4H-SiC (space group P63mc), N on C's site next to O on C's site, in its lowest form at each charge; DD-r²SCAN (remark: not checked against measurements); relaxation volume (charge +1, Fermi level at the valence band top): 0.7 Å³; relaxation volume (charge +1, Fermi level at the conduction band bottom): 1.2 Å³; slope of the formation energy with tensile biaxial strain in the (001) plane (charge +1, Fermi level at the valence band top): -74 meV/%; slope of the formation energy with tensile strain under uniaxial stress along [100] (charge +1, Fermi level at the valence band top, minimum over orientations): -195 meV/%; slope of the formation energy with tensile strain under uniaxial stress along [100] (charge +1, Fermi level at the valence band top, maximum over orientations): 77 meV/%